At the hybrid DFT (HSE06) level, an atomically thin sheet of cobalt chloride (CoCl3) (space group P-31m, trigonal) (3-layer stack) shows a computed smallest direct gap of 3.419 eV.
According to DFT (PBEsol), intermetallic Sc4Pt2Ag(0001) (space group R-3m, rhombohedral) (14.8 Å slab) has a work function of 2.75 eV.
At the MS1 level, a (0001) film of Ru2Co5 (about 14 Å thick ({111} on the underlying cubic axes), with Ir for the outermost Ru) shows a work function of 5.51 eV.
According to HSEsol, lanthanum iron silicide (LaFeSi) (space group P4/nmm, tetragonal) has a density of states within about 0.4 eV of the Fermi level of 0.619 states/eV per atom.
At the DFT (r2SCAN) level, the (001) surface plane of palladium selenide (Pd5Se4) (space group P21/c, monoclinic) (10.8 Å slab) shows a work function of 5.33 eV.
Measurements on ZnGeP2 (I-42d) find a band gap of 2.2 eV (chalcopyrite, 298 K). At the hybrid DFT (HSE06) level, chalcopyrite ZnGeP2 shows a computed widest gap near the Fermi level of 1.931 eV and a computed gap between filled and empty levels of 1.931 eV.
At the hybrid DFT (HSE06) level, ordered Sn0.25Ge0.25Si0.5O2 (space group P2/m, monoclinic) shows a computed widest gap near the Fermi level of 4.577 eV and a computed gap between filled and empty levels of 4.577 eV.
According to DFT (r2SCAN), an Ag substitutional on Fe (AgFe) (13-fold site) in ε-Fe5Al8 (1 out of 10) has a lattice constant a of 8.858 Å, a mean distance from the doped site to its 13 nearest neighbours of 2.797 Å and a change in volume per atom of 3.095 %.